Simulation summary

With r²SCAN+rVV10, we obtain for the (101) surface of Rb2SnTe5 (I4/mcm) (ending in half a plane of RbTe over Te, from the bulk band edges) an electron affinity of 3.58 eV.
With r²SCAN, we obtain for the (001) surface of Ag2ZnAlF7 (Imma) (ending in 4 F over Ag2Al2, from the bulk band edges) an electron affinity of 4.14 eV.
With r²SCAN+U, we obtain for the (110) surface of Ba4Y2Fe2O11 (Pmc21) (ending in O over 2 O, from the bulk band edges) an electron affinity of 3.98 eV.
With HSE06, we obtain for the (001) face of barium aluminum oxide (Ba₂Al₆O₁₁) (Pnnm, No. 58) (terminated by 2 O (out of AlO₄) over 2 Al, from the bulk band edges) an electron affinity of 1.24 eV.
Calculations on the (0001) surface of Y2AgAuS4 (P-6m2) (ending in half a plane of Ag over S, from the bulk band edges) with HSE06 yield an electron affinity of 2.81 eV.
Calculations on the (100) face of lanthanum hafnium selenide (La₂HfSe₅) (Pnma, No. 62) (terminated by HfSe over 2 Se, from the bulk band edges) with r²SCAN yield an electron affinity of 4.39 eV.
With r²SCAN+rVV10, we obtain for the (001) surface of Ag2CuTaTe4 (P-42m) (ending in half a plane of Cu over 2 Te, from the bulk band edges) an electron affinity of 3.30 eV.
With r²SCAN, we obtain for the (011̄1) face of hexagonal perovskite Ba₅O₁₅Ta₄ (terminated by Ba over O, from the bulk band edges) an electron affinity of 1.28 eV.